## NpAsP (P4/nmm)
DFT (r2SCAN) results
magnetization M: 0.0 μ_B/atom